Simulation summary

Crystal  Method  Remark  d(ad–Ir), shortest, most stable site [Å]  Vertical distance above the outermost atom of the clean surface, at the minimum-energy site [Å]  QTAIM (Bader) charge at the minimum-energy site [e]  abs(ms) of the adatom from Hirshfeld partitioning, lowest-energy adsorption site [μB]
Cr_1 on Ir(100)  r²SCAN+rVV10  functionals disagree on its spin  2.58  1.75  0.89  3.65